Computed values

Compound, System, Theory, dNN(Ti–Se) at q = +1 [Å], Ti dopant offset from the lattice site at q = +1 [Å], dNN(Ti–Se) at q = 0 [Å], Ti dopant offset from the lattice site at q = 0 [Å]
paraguanajuatite (Bi2Se3), Ti incorporated on the Bi sublattice, hybrid DFT (HSE06), 2.54, 0.22, 2.62, 0.23